DFT results

Co3 Th1(041) surface (space group No. 63) by r²SCAN => workfunction 3.4 eV
Ag1 Cu1 F4 (space group No. 4) by HSE => calculated smallest direct band-gap energy Eg,dir 2.71 eV
Hf3 Sb1 (space group No. 223) by r²SCAN => density ρ 12.75 g/cm^3, cohesive energy 5.70 eV per atom, electronic DOS g(EF) 1.118 per eV per atom [measured: Hf3 Sb1 (Fe3P type, I-4): density 12.37 g/cm³ (X-ray density, X-ray powder diffraction)]
Cu5 O4 Ru1 (space group No. 12) by r²SCAN => formation enthalpy -0.6 eV per atom
Hg3Cd4Te6I2 (space group Cm), (110) surface by r2SCAN+rVV10 (remark: may be polar) => surface energy 0.3 J/m^2
B16 Cr3 Ta4 V13 (space group No. 87) by r²SCAN => formation enthalpy -0.7 eV per atom
Se4 Zr1 (space group No. 124) by r2SCAN+rVV10 => net magnetic moment μ 0.0 μB per atom
MgAl2SiN4 (space group Pc), (210) surface by r²SCAN => surface energy 2.2 J/m^2
Ir2 O5 (space group No. 15) by r2SCAN+rVV10 => formation enthalpy -0.8 eV per atom
Fe6 Li1 Mg7 Te14 (space group No. 147) by r²SCAN => density ρ 5.56 g/cm^3, decomposition energy (negative if stable) 159 meV atom⁻¹, cohesive energy 3.11 eV per atom, electronic DOS g(EF) 0.39 per eV per atom
O4 Re1 Ru1 (space group No. 30) by r²SCAN => maximum on-site magnetic moment 0.31 μB, saturation magnetisation μ_0M_s 0.00 T, absolute spin polarisation at the Fermi level 0.00 %, energy change from FM to the most stable non-FM ordering -23 meV per magnetic atom
FeRhAl2 (space group Fm-3m), no spin by r²SCAN => volume per atom 12 Å^3/atom
Ba1 O2 Zn1 (space group No. 152) by r²SCAN => G-modulus 36 GPa, modulus of elasticity 97 GPa
Ga2 Si1 Te5 (space group No. 44) by r2SCAN+rVV10 => formation enthalpy -0.2 eV per atom
Ca1 La1 Ni10 (space group No. 191) by r²SCAN => G-modulus 67 GPa, modulus of elasticity 173 GPa
Cs6 N10 O4 (space group No. 167) by r2SCAN+rVV10 => density ρ 3.69 g/cm^3, decomposition energy (negative if stable) 72 meV atom⁻¹, cohesive energy 3.78 eV per atom
O7 Pb2 Ta2 (space group No. 36) by r²SCAN => formation enthalpy -2.5 eV per atom
Ni1 Pd2(013) surface (space group No. 62) by r²SCAN => surface energy 1.5 J/m^2
Ba1 Nb1 O4 Rb1 (space group No. 62) by HSE => calculated band-gap energy 5.9 eV
CaAl2O4-II by r²SCAN => bulk modulus 90 GPa
N4 Si1 Ti2 (space group No. 111) by r²SCAN => density ρ 3.49 g/cm^3, decomposition energy (negative if stable) 357 meV atom⁻¹, cohesive energy 5.95 eV per atom
C3 Fe1 Th1 Y2 (space group No. 123) by r²SCAN => calculated band-gap energy 0.0 eV
NiSn2O5 (space group Pmn21) by r2SCAN+U+rVV10 => formation enthalpy -1.7 eV per atom
C2 Co1 Fe1 Lu2 (space group No. 47) by GGA-PBEsol => formation enthalpy -0.3 eV per atom
Na2Mn3SiO6 (space group P31m) by r2SCAN+U, by a search for non-collinear orders => net moment μ_net with unconstrained spin directions 0.00 μB per formula unit
Co1 O6 Sr3 Zn1 (space group No. 167), double counting: following, kelvin: 600 by PBEsol+DMFT at 600 K, paramagnetic => DMFT band gap in the paramagnetic phase 0.5 eV, largest long-time local moment (z component, paramagnetic DMFT) 1.00 μB, largest DMFT instantaneous on-site magnetic moment (z component) 1.55 μB
Ge1 O12 Pd1 Pr2 Ru2 (space group No. 149) by HSE (remark: 4f levels left out) => calculated band-gap energy 2.4 eV
As4 Cr1 Mg5 (space group No. 14) by r2SCAN+rVV10 => net magnetic moment μ 0.4 μB per atom
Fe3Zn3As4 (space group Pmmn) by r2SCAN+rVV10 => density ρ 5.95 g/cm^3, decomposition energy (negative if stable) 86 meV atom⁻¹, cohesive energy 3.28 eV per atom
Mo1 Na4 Se5 (space group No. 166) by r²SCAN => formation enthalpy -0.7 eV per atom
NiAs-type MnO(10-11) surface (space group No. 194) by r2SCAN+U => surface energy 1.1 J/m^2
K2BaGd2O5 (space group R3m) by r²SCAN => energy lowering from the most stable collinear to a spiral spin structure 0.5 meV per magnetic atom